Computed values

manganese copper germanide Mn5CuGe2 [#38], uniaxial strain ε = -3% along [010] / DFT-r2SCAN / net magnetic moment μ: 2.14 μB per atom
strontium iridium rhodium oxide SrIrRhO6 [#162] / DFT-PBEsol / net magnetic moment μ: 0.08 μB per atom
iron(II) selenate [#63] / DFT-r2SCAN (remark: not the ground state) / net magnetic moment μ: 0.67 μB per atom
Ta3WFe2 [P4/mmm] / DFT-r2SCAN / net magnetic moment μ: 0.35 μB per atom
CeCu2Pb2 [I4/mmm] / MS1 / net magnetic moment μ: 0.23 μB per atom
WIr2Co intermetallic [#139], FM configuration / DFT-r2SCAN / net magnetic moment μ: 0.49 μB per atom
NiRu intermetallic [#221], at the lattice parameters of NiCu / DFT (LDA) / net magnetic moment μ: 0.00 μB per atom
MgMnIrPt intermetallic [#216] / DFT-HSE06 (remark: not the ground state) / net magnetic moment μ: 1.18 μB per atom
titanium chromium nitride Ti2CrN [#194] / AM05 / net magnetic moment μ: 0.55 μB per atom
MoCoPt2 intermetallic [#25], FM configuration / AM05 / net magnetic moment μ: 0.48 μB per atom
Au2CoSn intermetallic [#225] / DFT-HSE06 (remark: not the ground state; doubtful) / net magnetic moment μ: 0.55 μB per atom
Ir2Co7Ni intermetallic [#156], P = 5 GPa / r²SCAN-L / net magnetic moment μ: 1.31 μB per atom
MnFe5Ni2 intermetallic [#47] / DFT-r2SCAN / net magnetic moment μ: 2.40 μB per atom
C6H14CuN4O12 [#2] / HSE06+D3(BJ) / net magnetic moment μ: 0.03 μB per atom
MnFeCo3Ni3 intermetallic [#99] / SCAN / net magnetic moment μ: 1.68 μB per atom
europium strontium titanium oxide EuSrTi2O6 [#121], P = 4 GPa / DFT-PBEsol / net magnetic moment μ: 0.68 μB per atom
samarium iron carbide SmFe2C2 [#139] / AM05+U / net magnetic moment μ: 1.03 μB per atom
TiTaNiGa5 intermetallic [#123], at the lattice parameters of TiTaNiAl5 / DFT-r2SCAN / net magnetic moment μ: 0.19 μB per atom
PtFe6Ni7 intermetallic [#123], P = 1.5 GPa / BEEF-vdW / net magnetic moment μ: 1.46 μB per atom
RbCuInF6 [P-31m] / HLE17 / net magnetic moment μ: 0.12 μB per atom
VPt3Se5Te3 [P3m1] / rVV10 / net magnetic moment μ: 0.13 μB per atom
CaLaGdCu6 intermetallic [#194] / DFT-PBEsol / net magnetic moment μ: 0.81 μB per atom
manganese iron boride MnFe3B4 [#25] / mBEEF / net magnetic moment μ: 0.91 μB per atom
Na2MnTeO6 [#146], ferromagnetic (10-10) planes stacked antiferromagnetically / DFT-PBEsol / net magnetic moment μ: 0.00 μB per atom